Computed values

ZrCu4Al (space group P6/mmm) | r²SCAN | EFG Vzz (Zr) -7.60 ×10²¹ V/m² | EFG asymmetry parameter η at the Zr site 0.00 | Zr quadrupolar coupling magnitude 32.3 MHz | highest NQR transition frequency for Zr 9.70 MHz | EFG Vzz (Cu) 4.26 ×10²¹ V/m² | EFG asymmetry parameter η at the Cu site 0.00
K2BaUSe4 (space group P2/m) | r2SCAN+rVV10 | E_VBM − E_VBM(opposite spin) 0.96 eV | absolute difference between majority- and minority-spin CBM energies 0.98 eV
ScZrCSe (space group P63mc) | r²SCAN | bandwidth of hyperbolic dispersion 0.63 eV | average imaginary part of the interband relative permittivity (800–2500 nm) 2.5
BiN2F3 (space group P21/m) | r2SCAN with spin–orbit coupling | spin splitting ΔEVB 0.00 meV | linear-in-k valence-band spin-splitting parameter 0.00 eV Å | spin splitting of the conduction band 0.00 meV | spin-splitting parameter α of the conduction band 0.00 eV Å
BaTcO4Br (space group C2/m) | r2SCAN+rVV10 | EFG Vzz (Ba) -4.78 ×10²¹ V/m² | EFG asymmetry parameter η at the Ba site 0.40 | Ba quadrupolar coupling magnitude 27.3 MHz | highest NQR transition frequency for Ba 14.0 MHz | EFG Vzz (Tc) -3.55 ×10²¹ V/m² | EFG asymmetry parameter η at the Tc site 0.31
Rb5KI6 (space group C2/m) | r2SCAN+rVV10 | density of states effective mass for electrons 0.34 mₑ | effective density of states for electrons at T = 300 K 4.9e+18 cm^-3 | energy offset of the second conduction band from the first 1.37 eV | hole effective mass 2.5 mₑ | hole density-of-states effective mass 4.4 mₑ | effective density of states in the valence band at 300 K 2.3e+20 cm^-3
TlIn2GaBr4 (space group P2/m) | r2SCAN+rVV10 shifted to the HSE06 gap | calculated offset of the absorption onset above the band gap 0.17 eV | absorption threshold for vertical transitions at α = 10 μm⁻¹ 2.93 eV | coefficient of direct absorption for 589 nm light 2.8 per μm | photovoltaic efficiency limit of a 0.5 μm film from direct optical transitions 22.3 %
C17H18N2O (space group P-1) | r2SCAN+rVV10 | EFG Vzz (O) -18.1 ×10²¹ V/m² | EFG asymmetry parameter η at the O site 0.30 | O quadrupolar coupling magnitude 11.2 MHz | highest NQR transition frequency for O 3.30 MHz